solid W(C4H6)3 (C4H6 has SMILES C=CC=C) (molecular crystal, space group P63/m, 2 formula units per primitive cell, hypothetical packing copied from the Mo analogue, an ordered model of a disordered crystal) was studied in rev-vdW-DF2 (remark: this method missed its lab check on differences between like compounds; probably too high, as the crystal has no thermal expansion or disorder), where its ΔS_sub(298 K, 1 bar) equals 180 J/(mol K).